According to PET-MAD-S 1.6 (machine-learned potential), Mo6IrPt in P4/mmm (remark: without LO-TO splitting) has an ω_max(Γ) of 201 cm^-1.
At the MACE-MPA-0 (machine-learned potential) level, ScPt2Si2 in C2/m shows a bulk modulus K of 169 GPa.
According to MACE-MPA-0 (machine-learned potential), AgCuCdSnTe4 in I-4 has a formation energy of -0.25 eV atom⁻¹.
At the N12 level, Rb4OCl2 in I4/mmm (remark: without LO-TO splitting) shows an ω_max(Γ) of 273 cm^-1.